Simulation summary

DFT-r2SCAN run on 4H-SiC (P63mc), La on Si's site, 4H polytype, quasi-cubic (k) Si site, charge -1 finished: interatomic separation r(La-C) for the 3 C atoms closest to La = 2.31 Å, longitudinal force constant ΦL(La–C) for the 3 C atoms nearest to La = 10.2 eV/Å², d(La–C) for the 4th nearest C atom = 2.33 Å, La–C stretching force constant for the 4th nearest C atom = 9.3 eV/Å²